When Ni3Pd in Pmmn (moments aligned ferromagnetically) is calculated with DFT (LDA), the electronic density of states near the Fermi level (within about 0.2 eV) is 2.061 states/eV per atom, the spin polarization near E_F is -81.21 % and the largest atomic spin magnetic moment is 0.709 μB. When MoPtS4 in C2/m is calculated with GFN1-xTB (tight binding) (remark: doubtful: it relaxed to a cell whose proportions differ from the given one's by over 8%), the electronic density of states near the Fermi level (within about 0.2 eV) is 0.645 states/eV per atom.